A top Ca atom (originally bonded to 5 O) carrying 2 Cl and 1 NH3 (the surface has 2 H on its O atoms) on bare CaO(100) surface (simulation cell with a 1.37 nm² cross-section parallel to the surface) was studied in r²SCAN+rVV10 (remark: a state may be metastable), where its Bader charge of the Ca atom equals 1.57 e, its total ligand charge by Bader partitioning equals -1.66 e, its Δz of the Ca atom (positive outward) equals 0.92 Å, its length of the shortest bond between Ca and a surface atom equals 2.27 Å and its CN of Ca to the surface (remaining bonds, excluding ligands) equals 3.
Cleavage along a (100) plane decorated with H interstitials in cubic Ir [Fm-3m, no. 225] (H areal density 27.08 nm⁻², i.e. 2 per 2D primitive cell, uncharged cell, interlayer spacing 1.92 Å at the cut) was studied in r²SCAN (remark: the guests by themselves already part the crystal), where its cohesive stress at a rigid separation of 0.25 Å equals 0.57 GPa, its cohesive stress at a rigid separation of 0.45 Å equals 0.79 GPa, its cohesive stress at a rigid separation of 0.56 Å equals 0.81 GPa, its cohesive stress at a rigid separation of 0.65 Å equals 0.80 GPa, its cohesive stress at a rigid separation of 0.9 Å equals 0.70 GPa and its cohesive stress at a rigid separation of 1.4 Å equals 0.43 GPa.
NO adsorbed on the (111) surface of rhodium precovered with 1.3 hfac per nm² (1.57 nm² cell, hfac: hexafluoroacetylacetonate) was studied in rev-vdW-DF2, where its total net Bader charge summed over the adsorbate atoms equals -0.45 e, its adsorbate-induced work function change equals 0.06 eV and its top harmonic vibrational frequency of the adsorbed species equals 1498 cm-1.
Within PBEsol on rescaled r²SCAN geometries, iodine trapped by the rhodium vacancy in orthorhombic RhSi [Pnma, no. 62] (I coordination: 5 Rh + 5 Si, one Si shifted from Si site to Rh site, includes vacancy creation, reference states: gaseous I2 for I, pure element for removed Rh) (remark: not checked against measurements) is found to have a solution energy without ZPE correction of 5.74 eV and an energy of dissolution (r2SCAN ZPVE included) of 5.76 eV.
Within CCSD(T)//ωB97X-D3(BJ), the gas-phase protolysis AlH(CH3)(OH) + H2O → AlH(OH)2 + CH4 (remark: the same calculation in ωB97M-V missed its lab check on activation energies) is found to have a Δ‡H at 298 K (singlet PES, referenced to separated reactants) of -3.8 kJ/mol.
An ordered monolayer of the amine C12H27N (R-NH2 → RNH2*, R = dodecyl) on bare AlN(10-10) was studied in BEEF-vdW on rev-vdW-DF2 geometries (remark: not checked against measurements; a small difference, which magnifies errors; at one density or more, protons moved, so the layer isn't quite the equation's product), where its incremental reaction energy per added molecule (2.59 → 3.24 nm⁻², negative if exothermic) equals -2.7 eV and its incremental reaction energy per added molecule (3.24 → 4.32 nm⁻², negative if exothermic) equals -2.4 eV.
Within transition-state theory on rev-vdW-DF2//r²SCAN+rVV10, the ligand transfer F* + AlH(CH3)2 → H* + AlF(CH3)2, which hands H to a top Si atom (originally bonded to 3 O and 1 F) on amorphous SiO2 with 4.1 F per nm² (1.45 nm² cell) (remark: r2SCAN+rVV10 missed its lab check on barriers; a higher saddle may lie on the way; one patch of a glass that a learned potential made; the surface is metastable, as it has a lower form) is found to have a log10 of the rate per empty site in s⁻¹ for gas-phase reactant at 1 Torr crossing the barrier at 150 °C of 1.6, a log10 of the rate per empty site in s⁻¹ for gas-phase reactant at 1 Torr crossing the barrier at 250 °C of 1.3, a log10 of the rate per empty site in s⁻¹ for gas-phase reactant at 1 Torr crossing the barrier at 350 °C of 1.2, a log10 k (k in s⁻¹) at 150 °C, starting from the adsorbed state of 6.9, a log10 k (k in s⁻¹) at 250 °C, starting from the adsorbed state of 7.8 and a log10 k (k in s⁻¹) at 350 °C, starting from the adsorbed state of 8.3.
An O atom (bonded to 3 Ga; 2.82 Å from the defect) at an O vacancy with one H 2.4 Å away (charge -1; as H on metal; the missing O was bonded to 3 Ga; the metals nearest to the vacant site are Ga at 1.5 Å, Ga at 1.7 Å, Ga at 2.1 Å, Ga at 3.1 Å and Zn at 3.4 Å) in amorphous GaZnO_x (Ga/Zn = 5/1) was studied in r²SCAN (remark: not checked against measurements; a learned potential made the glass; metals trap two of the electrons; without the cell's charged background, about 0.2 eV higher per unit of positive charge; with the core hole its sign may differ), where its ΔEB(O 1s, initial state) with respect to the pristine-film O average equals -0.14 eV and its initial-state contribution to the O 1s binding energy shift, referenced to the same atom with no defect present equals 0.15 eV.
WZ Zn₀.₆₇Mg₀.₃₃O(0001) between N-terminated WN(0001) plates with no voltage across them (monodomain layer 8 cation planes thick, lower-fraction cation ordered into zigzag chains, abrupt junctions, WN (NiAs prototype) strained to be commensurate with the layer) was studied in RPBE on r²SCAN+rVV10 geometries (remark: not checked against measurements; an electrode reconstructed; carriers spilled into the film in r2SCAN+rVV10, so barriers and fields reflect a pinned band edge, not the interface), where its out-of-plane electric field in the film (negative when opposite to the polarization) equals -2.7 MV/cm.
Within rev-vdW-DF2 on r²SCAN+rVV10 geometries, the reaction B-O + HBr → B-Br + H-O of one molecule with one B-O bond in borophosphosilicate glass with three B and two P to 14 Si (modelled as Si28B6P4O75) (mean over 3 typical bonds) (remark: the same calculation in r2SCAN+rVV10 missed its lab check on reaction energies; the glass is a bond-switching model; at some sites the attacked bond doesn't fully break) is found to have a ΔrE relative to the infinitely separated molecule and glass, negative if exoergic of 0.78 eV.
The point defect Ta_Bi in alpha-Bi₂Se₃ was studied in DD-RSH-CAM (remark: a further charge may be stable; this method missed its lab check), where its highest stable charge state equals 2 e and its lowest stable charge state q equals 0.00 e.
Chromium interstitial migration in periclase (MgO) (path: the lowest for long-range travel, charge +1) was studied in HSE06 (remark: not checked against measurements), where its migration energy barrier equals 0.37 eV and its migration volume (positive if pressure raises the barrier) equals 0.6 Å^3.